DFT results

* HfGeSi4N8 (space group I-4, #82), biaxial ε_∥ = -1.5%, (001) plane: PET-MAD-S 1.6 (machine-learned potential) ΔE vs. the undeformed cell 4.108 meV/atom, average in-plane stress (tensile positive) -4.060 GPa